At the MS1 level, the tetragonal MgSc2Fe (1 1 0) surface (P4/mmm) (11.0 Å film) shows a density of states N(E) averaged over approximately EF ± 0.2 eV of 0.891 states/eV per atom.
At the r²SCAN level, orthorhombic ordered PbS0.5Se0.5 (Fmmm) shows an average volume per atom of 28.1 A^3/atom.
According to GGA-PBEsol, the tetragonal Ti2TaIr (1 1 0) surface (P4/mmm) (4.4 Å film) has a density of states N(E) averaged over approximately EF ± 0.2 eV of 1.117 states/eV per atom.
According to r²SCAN, the (110) surface of Zr5MoRh4 (P4/mmm) (4.7 Å film) has an E_surf of 1.69 J m-2.
According to PET-MAD-S 1.6 (machine-learned potential), tetragonal ZrTa5Nb4 (P4/mmm) has a heat of formation of 0.02 eV/atom.
At the HISS level, monoclinic InGaAl4Sb6 (Pm) shows a calculated maximum gap around the Fermi energy of 1.620 eV and a calculated energy gap between occupied and unoccupied states of 1.620 eV.
At the HSE level, trigonal HgAlSCl (P3m1) shows a heat of formation of -1.03 eV/atom.
According to r²SCAN, a neutral Se-on-Ag antisite in CsAgAu2Se2 (C2/m) (36-atom cell, from the pure elements) has a formation energy E_f of 1.41 eV.
At the r²SCAN level, neutral hydrogen in an interstitial position in triclinic CaCuW2O8 (P-1) (36-atom cell) shows a greatest distance moved by any host atom of 0.247 Å.
According to r²SCAN, tetragonal Y3Cu (P4/mmm) has a lattice parameter a of 3.488 Å and a c-axis lattice parameter of 8.952 Å.
According to GGA-PBEsol, substitutional vanadium on the aluminum site (site 2 of 2) in D022 TiAl3 (1 in 27) has a substitutional energy of 1.25 eV.
At the DD-RSH-CAM level, a neutral O vacancy (site 3 of 3) in KH3Cu2P2O8F2 (C2/m) (36-atom cell) (remark: doubtful) shows a calculated maximum gap around the Fermi energy of 6.924 eV.